Simulation summary

When niobium impurity atoms dissolved in zirconium (Zr) [P6₃/mmc] is calculated with PBEsol on r²SCAN geometries (remark: the same calculation in r2SCAN missed its lab check on differences between solutes), the equilibrium E_a for diffusion via vacancies, from the ground-state site is 2.71 eV.
We ran rev-vdW-DF2//r²SCAN+rVV10 on the etch step (*O)SiF3 + HCl(g) + H2O(g) → *OH + H2O(g) + SiClF3(g) (HCl breaking the last Si-O back bond, with H2O as the proton's relay; once the site has reacted with 2 HF) on amorphous SiO₂ with a surface OH concentration of 4.1 × 10¹⁴ cm⁻² (1.45 nm² cell, Si site starting with 1.56, 1.57 and 1.57 Å bonds to F and one 1.60 Å bond to O) (remark: not checked against measurements; a proton is already shared or passed in the adsorbed state; one patch of a glass that a learned potential made; one site of one small amorphous model; the surface is metastable, as it has a lower form) and found that its total adsorption energy of both molecules before reaction, negative if bound is -0.92 eV.
We ran optB88-vdW//rev-vdW-DF2 on PFO adsorbed on Rh(100) (remark: the same calculation in rev-vdW-DF2 missed its lab check) and found that its formation energy relative to H₂O(g), PH₃(g), HF(g) and H₂(g) is -2.98 eV.
We ran HSE06 hybrid DFT on the Hᵢ-Hf_Al associate in sapphire (aluminum(III) oxide) (spin-polarized, total moment 0 μB at charge state +2 and 1 μB at charge state +1, not the lowest-energy structure but a metastable one at charge state +2) (remark: one charge is never the lowest (negative U); the pair isn't bound at some charges; such values missed their lab check) and found that its relaxation energy in charge state +2, from the equilibrium geometry of charge state +1 is 4.63 eV and its relaxation energy in charge state +1, from the equilibrium geometry of charge state +2 is 2.20 eV.
When the etch step *RuF3 + *F → RuF4(g) (the Ru is an adatom, and takes F from the terrace) on RuAl(110) with 9.0 F per nm² on its terrace (1.00 nm² cell) is calculated with rev-vdW-DF2//r²SCAN+rVV10 (remark: not checked against measurements; its electronic state is in doubt; other bonds change too; r2SCAN+rVV10's magnetism here may be an artefact; the open-shell product is less sure), the E_des (from the most stable adsorbed form found) is 3.96 eV.
We ran rev-vdW-DF2 on the reaction CH2CNCH2* → CH2NCCH* + H* on Al/Cu-terminated η2-CuAl(001) (axes b < c < a) (remark: this method missed its lab check) and found that its E_TS − E_IS, with the adsorbed reactant as initial state is 1.74 eV.
When a Mo atom (bonded to 6 C) of intact adsorbed Mo(CO)6 on hexagonal La₂O₃ with a bare (0001) surface (coverage = 0.83/nm2) is calculated with r²SCAN on r²SCAN+rVV10 geometries (remark: a bond of the surface opens), the ground-state Bader charge of Mo is 1.38 e.
We ran DD-r²SCAN on an interstitial H atom neighboring a vanadium substitutional on Si in 4H-carborundum (h configuration on the Si sublattice, M(q = 0) = 2 μ_B, M(q = -1) = 1 μ_B, with the q = 0 state metastable) (remark: a lower electronic state was found; one vibration describes it poorly; such barriers missed their lab check, and real ones can be far lower) and found that its electron capture barrier E_b (classical, CCD, initial charge state q = 0) is 0.03 eV and its electron capture barrier from Marcus theory (initial charge state 0) is 0.01 eV.
We ran r2SCAN meta-GGA on an O atom (bonded to 3 Ga; 2.99 Å from the defect) at an O vacancy holding one H (charge +1; as H on metal; the missing O was bonded to 3 Ga; nearest metals Ga at 1.9 Å, Ga at 2.3 Å, Ga at 2.7 Å, Ga at 2.9 Å and Ga at 2.9 Å) in amorphous In-Ga oxide (In:Ga = 1:2) (remark: such values missed their lab check; a learned potential made the glass) and found that its NQCC C_Q for ¹⁷O is 6.55 MHz and its electric-field-gradient (EFG) asymmetry η is 0.24.
When aqueous-phase rupture of the Si–H bond of SiF₃-H by the HF₂⁻ anion, with the NH₄⁺ cation (associative route in 1 M pre-associated etchant with 3 extra explicit solvent waters) is calculated with LC-ωPBE-D3(BJ)/SMD//B3LYP-D4 (remark: this method missed its lab check; rough, as its top isn't a saddle), the free energy of activation ΔG_act (25 °C, max. rise from reactants or any prior minimum) is 33.1 kJ/mol and the base-10 logarithm of the per-bond Eyring rate in s⁻¹ at 25 °C and a pre-associated etchant concentration of 1 mol L⁻¹ is 7.0.
We ran r²SCAN+rVV10 on layered hexagonal (held flat) ZnO with Li on 16.7% of the cation sites and In on 16.7% of the cation sites (stress-free, one quasi-random Zn32Li8In8O48 cell) and found that its mean net Bader charge of Zn is 1.30 e, its mean net Bader charge of Li is 0.90 e, its mean net Bader charge of In is 1.87 e and its mean net Bader charge of O is -1.33 e.
We ran r2SCAN meta-GGA on Ag solute atom at a CSL interface of Cu(111) and Mo(110) (one impurity atom per 1.11 nm², near-coincidence match of 10:8 surface cells, in-plane rotation 5.3°, misfit accommodated by straining the molybdenum 0.3% and -1.7%) (remark: not checked against measurements; an idealized interface, with no sites tried inside the Mo; the conductor would break within itself first) and found that its surface segregation energy of the solute at the Mo fracture surface relative to a substitutional site in bulk Cu (negative = favorable) is -0.51 eV.